* outward diffusion of H at the Mo(111) surface, 1.9 H atoms/nm², from its most stable site up to 2.15 Å deep to that on the surface: BEEF-vdW on rescaled rev-vdW-DF2 geometries (remark: the same calculation in rev-vdW-DF2 missed its lab check; run without spin, though it may be magnetic) overall barrier (without zero-point energy) 0.37 eV